Task: estimate the r2SCAN meta-GGA result for an O atom (bonded to 1 Ga and 3 Zn; to 4 Zn without the defect; 3.80 Å from the defect) at interstitial H (charge -1; as a hydroxyl; nearest metals Ga at 2.4 Å, Ga at 2.6 Å, Zn at 2.6 Å, Zn at 2.8 Å and Zn at 3.0 Å) in non-crystalline Ga-Zn oxide of metal composition Ga:Zn = 1:2 (remark: such values missed their lab check; a learned potential made the glass; metals trap two of the electrons, and in HSE06 such forms are almost never as stable as charge +1).
Answer: quadrupole coupling C_Q of ¹⁷O -1.73 MHz and field-gradient asymmetry η 0.43

Task: estimate the CCSD(T)//ωB97X-D3(BJ) result for the gas-phase dissociative electron attachment e⁻ + Sc(iPr)Cl2 → Sc(iPr)Cl⁻ (rearranged) + Cl (remark: not checked against measurements; spin-contaminated).
Answer: thermochemical threshold energy at 0 K 4.40 eV

Q: What does PBE0-D3(BJ)//ωB97X-D3(BJ) give for the reactant complex of the gas-phase protolysis Pt(MeCp)(CH3)2Cl + HCl → Pt(MeCp)(CH3)Cl2 + CH4 (2S+1 = 1) (remark: not checked against measurements)?
A: The enthalpy at 298 K relative to the separated reactants is -37.2 kJ/mol.

Task: estimate the r²SCAN+rVV10 result for the band of the in-plane vibration of H bonded to three Mo (mixed with the up-and-down vibration of H bonded to three Mo; 2 modes per cell) at the reacting site before the step SiH3* → SiH2* + H* (earlier: SiH4 dissociates at its bond to H) on clean Mo(110) surface (simulation cell of 1.1 nm²) (remark: not checked against measurements).
Answer: infrared intensity (per cell, field normal to the surface) 0.1 km/mol